Simulation summary

formula & case & functional & remark & quadrupole coupling C_Q of ¹⁷O [MHz] \\
\hline
amorphous indium gallium zinc oxide with an atomic ratio of In:Ga:Zn = 2:1:3 & O atom (bonded to 1 In, 2 Ga and 1 Zn at 1.96 to 2.28 Å), pristine structure from quench run 1 & r2SCAN with semicore states & such values missed their lab check; a learned potential made the glass & 2.02 \\